First-principles data

Compound	Space group	Theory	Remark	E_f [eV atom⁻¹]
SnSiO4	P2/c, monoclinic	rVV10	doubtful: it includes the strain energy of another functional's geometry	-2.2
Al3B2As4Sb	R3m, rhombohedral	HSE06	-	-0.1